Computed values

[TASK] O vacancy near the SiO2/4H-SiC interface on the polar basal-plane faces, 2.5 Å into the amorphous SiO2 from interface 2, the C face, (000-1), of 4H-SiC against SiO2, at a site bonded to 2 Si (remark: one site in one model; a metastable level in HSE06; the same calculation in HSE06 missed its lab check): E(+2/+1) − E_V in terms of the 4H-SiC valence band edge = 0.53 eV